Simulation summary

RPBE//rev-vdW-DF2 gives the decomposition of Ni(CH2CHCH2)2* to Ni(CH2CHCH2)* + CH2CHCH2* on Cl-covered Ni/Si-terminated NiSi(111) at 5.2 Cl/nm² (surface cell area 1.16 nm²) (remark: the layer rearranges into a higher form than its reference, and a lower one may exist; the search may have missed a lower arrangement of the layer; the reactant is unbound in this method, so this means little) an activation energy from the adsorbed reactant of 0.00 eV. RPBE//rev-vdW-DF2 gives the reaction AlH3(N(CH3)3)* → AlH2(N(CH3)3)* + H* on Al/Ni-terminated NiAl(110) precovered with 1.2 iPr-dad per nm² (1.64 nm² cell, iPr-dad: 1,4-diisopropyl-1,4-diazabutadiene) an activation energy from the adsorbed reactant of 0.10 eV and an Ea,app (from the gas-phase reactant) of -0.03 eV. rev-vdW-DF2 gives the decomposition of surface-bound CHCCHC to 2 surface-bound CHC fragments on the Rh(100) facet (remark: this method missed its lab check) an activation energy from the adsorbed reactant of 0.94 eV. rev-vdW-DF2 predicts that the reaction Al(acac)Cl2* → Al(acac)Cl* + Cl* on Al/Cu-terminated η2-CuAl(001) (axes b < c < a) (acac: acetylacetonate) (remark: this method missed its lab check; the saddle has no imaginary mode on a rigid slab) has an activation energy from the adsorbed reactant of 0.03 eV and an Ea,app (from the gas-phase reactant) of -2.35 eV. optB88-vdW//rev-vdW-DF2 predicts that the reaction N2* → 2 N* on Mo/Si-terminated tetragonal MoSi2(110) (remark: the same calculation in rev-vdW-DF2 missed its lab check) has an activation energy from the adsorbed reactant of 1.16 eV and an Ea,app (from the gas-phase reactant) of 0.16 eV. rev-vdW-DF2 gives (CH3)2NNH2* dissociation into N(CH3)2* and NH2* on Ir(111) with 7.8 preadsorbed CO per nm² (surface cell area 1.03 nm²) (remark: this method missed its lab check on clean surfaces' barriers; the layer rearranges into a higher form than its reference, and a lower one may exist) an activation energy from the adsorbed reactant of 0.78 eV and a coverage-induced shift of the transition-state energy from its clean-surface value, both relative to the gas phase of 1.22 eV. rev-vdW-DF2 gives conversion of adsorbed cyclo[CCCHCHCH] to adsorbed CHCHCHCC on HfN(100) terminated by both Hf and N (remark: this method missed its lab check; the saddle has no imaginary mode on a rigid slab; the barrier may be too low, as DFT didn't follow the whole path) an activation energy from the adsorbed reactant of 1.23 eV. rev-vdW-DF2 predicts that CH3CH2I* dissociation to CH3CHI* + H* on Br/Mo(110) with 5.3 Br atoms/nm² (surface cell area 1.12 nm²) (remark: this method missed its lab check on clean surfaces' barriers; the layer rearranges into a higher form than its reference, and a lower one may exist; the path may rise further; only an estimate, as no saddle converged; further bonds break past the saddle; the top lies below the separated reactants or products) has an activation energy from the adsorbed reactant of 0.29 eV. RPBE//rev-vdW-DF2 gives the elementary step SiIOCH(CH3)2* → CH3CH(CH3)O* + SiI* over the Si termination of C49-TiSi2(021) indexed with a < c < b an activation energy from the adsorbed reactant of 0.59 eV. rev-vdW-DF2 gives Ni(CO)2* → Ni(CO)* + CO* on Al-terminated Ni2Al3(10-11) (remark: this method missed its lab check) an activation energy from the adsorbed reactant of 0.85 eV. r²SCAN+rVV10//rev-vdW-DF2 gives the reaction OH* → H* + O* on Al-terminated D023-ZrAl3(110) (remark: the same calculation in rev-vdW-DF2 missed its lab check) an activation energy from the adsorbed reactant of 1.08 eV. rev-vdW-DF2 gives the reaction Cu(P(CH3)3)(acac)* → Cu(acac)* + P(CH3)3* on Al-terminated θ-CuAl2(001) precovered with 15.9 Al per nm² (1.83 nm² cell, acac: acetylacetonate) (remark: this method missed its lab check on clean surfaces' barriers; an adsorbed state may be short-lived) an activation energy from the adsorbed reactant of 0.38 eV.